According to DFT-PBEsol, I_C in 3C-silicon carbide (charge +1) (remark: from a small supercell, whose images affect the defect strongly) has a separation between the iodine atom and each of its 4 nearest silicon atoms of 2.45 angstrom and an I–Si bond-stretching force constant (4 nearest Si neighbours) of 8.0 eV/Å².